DFT results

Al/Co-terminated CoAl(110) surface with adsorbed Co(CH3N(CH3)CH2CHN(CH3)CH3) by RPBE//rev-vdW-DF2 (remark: the same calculation in rev-vdW-DF2 missed its lab check) -> formation energy (against Co(s), CH4(g), NH3(g) and H2(g)) 7.99 eV
bare (0001) face of ruthenium, bis(ethylcyclopentadienyl)ruthenium adsorbed on a full inhibitor layer of 1,2,4-triazole (bound by triazole → C2H3N3*; 3.8 per nm²), less one molecule per cell,, 1.57 nm² cell by transition-state theory on rev-vdW-DF2//r2SCAN+rVV10 (remark: not checked against measurements; with estimated vibrations) -> Arrhenius activation energy of molecular desorption (250 °C) 0.77 eV, log10 of the rate constant of molecular desorption in s⁻¹ (150 °C) 9.1, log10 of the rate constant of molecular desorption in s⁻¹ (250 °C) 10.8, log10 of the rate constant of molecular desorption in s⁻¹ (350 °C) 12.0
amorphous In-Ga-O with In:Ga = 1:2, O atom (bonded to 2 In and 1 Ga; 1.61 Å from the defect) at interstitial H (charge +1; as a hydroxyl; nearest metals Ga at 2.5 Å, In at 2.6 Å, In at 2.6 Å, In at 2.9 Å and In at 2.9 Å) by DFT-r2SCAN (remark: such values missed their lab check; a learned potential made the glass; includes a lasting rearrangement of the glass) -> quadrupole coupling C_Q of ¹⁷O 4.42 MHz, field-gradient asymmetry η 0.10
loss of one Pd atom from Pd(O2CH) to give O2CH in the gas phase by r2SCAN-D4//ωB97X-D3(BJ) (remark: not checked against measurements) -> bond dissociation energy at 0 K 3.13 eV
the reaction H2O* + O* → 2 OH* on Si-terminated C49-TiSi2(021) (axes a < c < b) by r2SCAN+rVV10//rev-vdW-DF2 (remark: not checked against measurements) -> reaction energy (each species adsorbed separately) -1.21 eV
amorphous HfO2 with 6.7 OH per nm², reaction [C4H12NSi]* + Ru(tmm)(CO)3 → [C4H12NSi]Ru(tmm)(CO)2* + CO (Ru(tmm)(CO)3 = tricarbonyl(trimethylenemethane)ruthenium) at a full inhibitor layer of bis(dimethylamino)dimethylsilane (bound by SiMe2(NMe2)2 + H* → SiC4H12N* + C2H7N; 1.7 per nm²), 1.19 nm² cell, gas at 10 Pa by transition-state theory on ωB97M-V//r2SCAN+rVV10 (remark: not checked against measurements; an unconfirmed saddle; one patch of a glass that a learned potential made; with estimated vibrations) -> log10 of the rate constant of the reaction from the adsorbed state in s⁻¹ (250 °C) -4.8
the gas-phase protolysis In(CH3)3 + HCl → In(CH3)2Cl + CH4 by transition-state theory with Eckart tunneling on ωB97M-V//ωB97X-D3(BJ) (remark: this method missed its lab check on rates) -> log10 of the reaction probability per collision (100 °C, high-pressure limit) -6.0, log10 of the reaction probability per collision (200 °C, high-pressure limit) -5.6, log10 of the reaction probability per collision (300 °C, high-pressure limit) -5.4, log10 of the reaction probability per collision (400 °C, high-pressure limit) -5.2
wurtzite GaN (P63mc), O on N's site next to a vacancy of Ga, charge -2, Cs symmetry by RPBE at r2SCAN's lattice -> mean distance from O to 3 Ga neighbours (for the defect's O) 1.912 Å